{"compound": "GaBP2", "space_group": "P-3m1", "method": "DFT-LDA", "density of states within about 0.2 eV of the Fermi level [states/eV per atom]": 0.304}
{"compound": "CaLa2NbO6", "space_group": "P21/c", "method": "MACE-MPA-0 (machine-learned potential)", "formation energy [eV per atom]": -3.24}